DFT results

crystal  space group  theory  states at the Fermi level [per eV per atom]
CoRu₂B₂ (cobalt ruthenium boride)  P4/mbm, No. 127  r²SCAN  0.52
SrCa2Ni9  R-3m  r²SCAN  0.69
LuNbB₄ (lutetium niobium boride)  P6/mmm, No. 191  r²SCAN  0.15
Ba-Au-Ga-Bi compound Ba₂Au₆GaBi  C2/m, No. 12  r²SCAN  0.42